Computed values

Within r2SCAN+rVV10, trigonal HfNbTe4 [P-3m1, No. 164] is found to have a Hf 5d projected DOS at the Fermi level (states/eV per Hf atom) of 0.42, a Nb 4d projected DOS at the Fermi level (states/eV per Nb atom) of 1.04, a Te 5s projected DOS at the Fermi level (states/eV per Te atom) of 0.008 and a Te 5p projected DOS at the Fermi level (states/eV per Te atom) of 0.17. Within DFT (r2SCAN), orthorhombic Sr2Ni3N2 [Cmce, No. 64] is found to have a Sr 4d projected DOS at the Fermi level (states/eV per Sr atom) of 0.18, a Ni 3d projected DOS at the Fermi level (states/eV per Ni atom) of 0.51 and a N 2p projected DOS at the Fermi level (states/eV per N atom) of 0.28. hexagonal Sc3RhPdGa3Ge [P-6, No. 174] was studied in DFT (r2SCAN), where its Sc 3d projected DOS at the Fermi level (states/eV per Sc atom) equals 0.62, its Rh 4d projected DOS at the Fermi level (states/eV per Rh atom) equals 0.30, its Pd 4d projected DOS at the Fermi level (states/eV per Pd atom) equals 0.11, its Ga 4s projected DOS at the Fermi level (states/eV per Ga atom) equals 0.025, its Ga 4p projected DOS at the Fermi level (states/eV per Ga atom) equals 0.37 and its Ge 4s projected DOS at the Fermi level (states/eV per Ge atom) equals 0.008. ZrCuSiAs [P4/nmm] was studied in DFT (r2SCAN), where its Zr 4d projected DOS at the Fermi level (states/eV per Zr atom) equals 0.27, its Cu 3d projected DOS at the Fermi level (states/eV per Cu atom) equals 0.039, its Si 3p projected DOS at the Fermi level (states/eV per Si atom) equals 0.13, its As 4s projected DOS at the Fermi level (states/eV per As atom) equals 0.003 and its As 4p projected DOS at the Fermi level (states/eV per As atom) equals 0.098.